Mo9NiSi6 (I-42m) by r2SCAN → electrons per atom (filled shells, Mo 4d) 5.4, band centre from the Fermi level (filled shells, Mo 4d) -3.01 eV, electrons per atom (filled shells, Ni 3d) 8.8, band centre from the Fermi level (filled shells, Ni 3d) -2.53 eV, electrons per atom (filled shells, Si 3p) 2.7, band centre from the Fermi level (filled shells, Si 3p) -4.47 eV
FeO8Se2Tl (R-3) by r2SCAN+U → electrons per atom (filled shells, Tl 6s) 2.0, band centre from the valence band top (filled shells, Tl 6s) -2.02 eV, electrons per atom (filled shells, Tl 6p) 0.4, band centre from the valence band top (filled shells, Tl 6p) -2.48 eV, electrons per atom (filled shells, Fe 3d) 5.6, band centre from the valence band top (filled shells, Fe 3d) -5.92 eV
AsLuO4 (I4_1/amd) by r2SCAN → electrons per atom (filled shells, As 4p) 1.2, band centre from the valence band top (filled shells, As 4p) -4.48 eV, electrons per atom (filled shells, O 2p) 4.9, band centre from the valence band top (filled shells, O 2p) -2.08 eV
MgNa2O12Si5 (P2/c) by r2SCAN → electrons per atom (filled shells, Si 3p) 0.9, band centre from the valence band top (filled shells, Si 3p) -5.03 eV, electrons per atom (filled shells, O 2p) 5.2, band centre from the valence band top (filled shells, O 2p) -2.93 eV
Cu3La3O20Sr6Ti3 (Cm) by r2SCAN → electrons per atom (filled shells, Ti 3d) 2.0, band centre from the valence band top (filled shells, Ti 3d) -4.24 eV, electrons per atom (filled shells, O 2p) 5.0, band centre from the valence band top (filled shells, O 2p) -2.95 eV
C14H6BiClN2O4 (P-1) by r2SCAN+rVV10 → electrons per atom (filled shells, Cl 3p) 5.5, band centre from the valence band top (filled shells, Cl 3p) -1.50 eV
SiTe3Y4 (P2/c) by r2SCAN+rVV10 → electrons per atom (filled shells, Te 5p) 4.6, band centre from the Fermi level (filled shells, Te 5p) -4.23 eV
C15H10N2O2S (Cc) by r2SCAN+rVV10 → electrons per atom (filled shells, C 2p) 2.7, band centre from the valence band top (filled shells, C 2p) -5.09 eV, electrons per atom (filled shells, H 1s) 0.7, band centre from the valence band top (filled shells, H 1s) -5.98 eV, electrons per atom (filled shells, O 2p) 4.4, band centre from the valence band top (filled shells, O 2p) -4.26 eV
B2GaMo2Ru5 (P4/mbm) by r2SCAN → electrons per atom (filled shells, Mo 4d) 4.9, band centre from the Fermi level (filled shells, Mo 4d) -2.98 eV, electrons per atom (filled shells, Ru 4d) 7.2, band centre from the Fermi level (filled shells, Ru 4d) -3.23 eV, electrons per atom (filled shells, Ga 4s) 1.0, band centre from the Fermi level (filled shells, Ga 4s) -7.75 eV
CCa2Co2Sn2 (C2/m) by r2SCAN → electrons per atom (filled shells, C 2p) 3.4, band centre from the Fermi level (filled shells, C 2p) -3.85 eV
BaK4O12U3 (Im-3m) by r2SCAN → electrons per atom (filled shells, K 3p) 6.0, band centre from the valence band top (filled shells, K 3p) -12.39 eV, electrons per atom (filled shells, Ba 5p) 5.8, band centre from the valence band top (filled shells, Ba 5p) -10.07 eV, electrons per atom (filled shells, U 6d) 1.7, band centre from the valence band top (filled shells, U 6d) -3.09 eV
NbPt6V (P4/mmm) by r2SCAN → electrons per atom (filled shells, Nb 4d) 4.0, band centre from the Fermi level (filled shells, Nb 4d) -4.21 eV, electrons per atom (filled shells, V 3d) 3.7, band centre from the Fermi level (filled shells, V 3d) -2.14 eV, electrons per atom (filled shells, Pt 5d) 8.9, band centre from the Fermi level (filled shells, Pt 5d) -4.07 eV